DFT results

the reaction MoO2F2* → MoO2F* + F* on Mo(110) precovered with 3.6 C2H5 per nm², 1.12 nm² cell
functional: optB88-vdW//rev-vdW-DF2
remark: the same calculation in rev-vdW-DF2 missed its lab check on clean surfaces' barriers
energy barrier for the surface reaction from the adsorbed initial state: 0.49 eV
energy of the activated complex relative to the reactant in the gas phase: -3.56 eV
ETS(covered) − ETS(clean), both relative to the gas phase: 0.11 eV

the reaction HCOOH* → COOH* + H* on Ru(10-15) precovered with 2.2 tmm per nm², 1.35 nm² cell, tmm: trimethylenemethane
functional: RPBE//rev-vdW-DF2
remark: the layer rearranges into a lower form than its reference; an adsorbed state may be short-lived; the layer has a lower arrangement that the search missed; the barrier may be too high, as the path starts above the reactants' lowest state; counts from the reactant's rearranged layer; the top may be too high, as its layer is in a higher form than the reactant's; the search may have missed a lower arrangement of the layer
energy barrier for the surface reaction from the adsorbed initial state: 0.48 eV

reaction Ir(cod)(Cp)* → Ir(Cp)* + cod* on Ir(211) precovered with 7.7 NH per nm², 1.82 nm² cell, cod: 1,5-cyclooctadiene
functional: RPBE//rev-vdW-DF2
remark: an adsorbate's ring lies on the surface, and has nearly left its metal; DFT didn't follow the whole path; the reactant is unbound in this method, so this means little
energy barrier for the surface reaction from the adsorbed initial state: 0.20 eV

HCOOH* → HCOO* + H* on Rh(211) already carrying 2.8 × 10¹⁴ CH2CHCH2/cm², surface cell area 1.07 nm²
functional: r²SCAN+rVV10//rev-vdW-DF2
remark: the same calculation in rev-vdW-DF2 missed its lab check on clean surfaces' barriers; the slab's lower magnetic state isn't used
energy barrier for the surface reaction from the adsorbed initial state: 0.26 eV
reverse Ea relative to isolated adsorbed products: 1.23 eV
ETS(covered) − ETS(clean), both relative to the gas phase: 0.35 eV